First-principles data

Formula & Symmetry & System & Functional & Remark & Result \\
\hline
TiB$_2$ & P6/mmm & Ge replacing B, element-rich limits at μ$_i$ = μ$_i$(pure element) or where a vacancy formation energy reaches zero, other compounds neglected & optB86b-vdW on r2SCAN geometries & not checked against measurements; may not be converged with the cell's size & dissolution energy of Ge from bulk Ge (Ti-rich) 2.72 eV; dissolution energy of Ge from bulk Ge (B-rich) 4.37 eV \\
Ti2N & P42/mnm & I trapped at a vacancy of Ti, I next to 8 Ti and 2 N, host N displaced off the lattice sites, including the vacancy's formation, I taken from I2 gas, removed Ti referred to the pure element & RPBE on rescaled r2SCAN geometries & not checked against measurements & solution energy without ZPE correction 5.23 eV; energy of solution corrected for zero-point vibrations using r2SCAN frequencies 5.25 eV \\
VN & P$\bar{6}$m2 & interstitial Fe & RPBE on r2SCAN geometries & not checked against measurements & Fe defect formation energy (reference: elemental bulk Fe) 7.26 eV \\
IrSi & Pnma & Ti on Ir's site, rich limits set by the pure elements or spontaneous vacancies, ignoring other compounds & optB86b-vdW on r2SCAN geometries & not checked against measurements & dissolution energy of Ti from bulk Ti (Ir-rich) -0.14 eV; dissolution energy of Ti from bulk Ti (Si-rich) -1.43 eV \\
WC & P-6m2 & K on W's site, rich limits set by the pure elements or spontaneous vacancies, ignoring other compounds & PBEsol on r2SCAN geometries & not checked against measurements; may not be converged with the cell's size & dissolution energy of K from bulk K (W-rich) 11.03 eV; dissolution energy of K from bulk K (C-rich) 10.54 eV \\
MgAl$_2$O$_4$ glass & - & one Kr atom, most favorable site in one cell, center to nearest glass atom 2.56 Å before insertion, shortest contact after insertion 2.85 Å for Kr–O & r2SCAN+rVV10 & not checked against measurements; a learned potential made the glass & solution energy E$_{sol}$ (gas-phase reference, negative = bound) 0.98 eV; solution-energy zero-point correction ΔE$_{ZPE}$ 0.02 eV \\
ZrC & Fm$\bar{3}$m & interstitial Fe & DFT-r2SCAN & not checked against measurements & Fe defect formation energy (reference: elemental bulk Fe) 5.45 eV \\
TiSi$_2$ & Cmcm & K replacing Ti, element-rich limits at μ$_i$ = μ$_i$(pure element) or where a vacancy formation energy reaches zero, other compounds neglected & optB86b-vdW on r2SCAN geometries & not checked against measurements & dissolution energy of K from bulk K (Ti-rich) 5.68 eV; dissolution energy of K from bulk K (Si-rich) 3.98 eV \\